Calculated properties

6-atom Co cluster on the clean buckled-dimer Si(100)-p(2×2) surface, most stable 3D or vertical isomer by r2SCAN+rVV10 (remark: an atom lies within the surface; its magnetic state differs between methods) -> net Hirshfeld spin moment on the cluster 4.7 μB, adhesion energy against the free cluster frozen in this shape (positive if bound) 17.52 eV